## non-crystalline InGaZnO₄ formed by cooling at 270 kelvin per picosecond, O atom (neighbours Ga at 1.81 Å (which has 4 O), Ga at 1.82 Å (4 O), Zn at 2.00 Å (4 O); 2.37 Å from the defect) at an O vacancy (charge +2; the missing O was bonded to 1 In, 1 Ga and 1 Zn; nearest metals Zn at 2.0 Å, In at 2.3 Å, Ga at 2.5 Å, Zn at 3.1 Å and In at 3.3 Å)
HSE06 on r2SCAN geometries results
remark: such values missed their lab check; a learned potential made the glass
electric quadrupole coupling constant C_Q of the O-17 nucleus: 5.24 MHz
electric field gradient asymmetry parameter: 0.53